Simulation summary

According to DFT-HSE06, CaNdGa3O7 (P2_1) has a crystallographic density D_x of 5.11 g cm⁻³ and a ΔE vs. competing phases of 10 meV/atom.
At the DFT-r2SCAN level, Mo2OsIrN (Pmma) shows a crystallographic density D_x of 15.32 g cm⁻³, a ΔE vs. competing phases of 24 meV/atom, a cohesive energy per atom of 6.61 eV atom⁻¹ and a DOS at E_F of 0.38 per eV per atom.
At the DFT-r2SCAN level, aluminium titanate (P2/m) shows a crystallographic density D_x of 3.68 g cm⁻³, a ΔE vs. competing phases of 22 meV/atom and a cohesive energy per atom of 6.55 eV atom⁻¹. Measurements on Al2TiO5 (Cmcm) find a density of 3.68 g/cm³ (theoretical full density).
At the r2SCAN+D4 level, Lu2C (R-3m) shows a crystallographic density D_x of 9.82 g cm⁻³, a ΔE vs. competing phases of -81 meV/atom and a DOS at E_F of 0.42 per eV per atom.